DFT results

Crystal & Space group & Functional & Result \\
\hline
intermetallic TiTaNbRh & #99 & r²SCAN & interband ε2 (3 eV) 17; interband ε2 (5 eV) 12 \\
AcTiAsO2 & Cmcm & r²SCAN & interband ε2 (0.5 eV) 12; interband ε2 (0.75 eV) 12; interband ε2 (1 eV) 8.4; interband ε2 (1.25 eV) 6.5; interband ε2 (1.5 eV) 5.9; interband ε2 (2 eV) 6.1 \\
hafnium zirconium titanium nitride (Hf2ZrTiN4) & #10 & r²SCAN & interband ε2 (0.5 eV) 71; interband ε2 (0.75 eV) 29; interband ε2 (1 eV) 12; interband ε2 (1.25 eV) 6.9; interband ε2 (1.5 eV) 5.1; interband ε2 (2 eV) 3.1 \\
EuCd(OH)2Cl2 & #156 & r²SCAN & interband ε2 (3 eV) 0.17; interband ε2 (5 eV) 0.84 \\